Calculated properties

Formula  Space group  Case  Theory  Remark  Calculated widest gap near the Fermi level [eV]
tetragonal Ag6GeSO8  I4_1/amd  substitutional gold impurity at the silver site (5-fold site), 1/12 substitution  r²SCAN0  doubtful  2.084